DFT results

DFT-r2SCAN run on Hf6CuGa2 [P-62m] finished: formation enthalpy = -0.33 eV per atom
DFT-r2SCAN run on Ruddlesden–Popper Sr₃Rh₂O₇ finished: formation enthalpy = -2.06 eV per atom
DFT-r2SCAN run on LiSrPdF6 [C2] finished: formation enthalpy = -2.76 eV per atom
DFT-r2SCAN run on HfZrPd₂Cu₂Ga₂ [P4̄m2] finished: formation enthalpy = -0.53 eV per atom
r2SCAN+U run on MnIn₂HfO₆ [R3] finished: formation enthalpy = -2.48 eV per atom
r2SCAN+U run on La₂CuPtO₆ [P2₁/m] finished: formation enthalpy = -2.35 eV per atom
r2SCAN+rVV10 run on AgTa₄Se₆S₂ [C2/m] finished: formation enthalpy = -0.91 eV per atom
DFT-r2SCAN run on RbSrF₃ [P4/mbm] finished: formation enthalpy = -3.64 eV per atom
DFT-r2SCAN run on Ba2Ta2TeO10 [Pbca] finished: formation enthalpy = -2.77 eV per atom
r2SCAN+rVV10 run on C₁₁H₁₀CuN₄O₅ [P1̄] finished: formation enthalpy = -0.37 eV per atom
DFT-r2SCAN run on PdPtCuAl [Pmmm] finished: formation enthalpy = -0.69 eV per atom
DFT-r2SCAN run on Zr2Fe3Co [R-3m] finished: formation enthalpy = -0.20 eV per atom
r2SCAN+U run on CuNiCoO₄ [C2/m] finished: formation enthalpy = -0.99 eV per atom
DFT-r2SCAN run on YIrSi [P2₁/c] finished: formation enthalpy = -1.12 eV per atom
DFT-r2SCAN run on Ca₂TiRh₅B₂ [P4/mbm] finished: formation enthalpy = -0.67 eV per atom
r2SCAN+rVV10 run on Tl₂YInI₆ [R3] finished: formation enthalpy = -0.99 eV per atom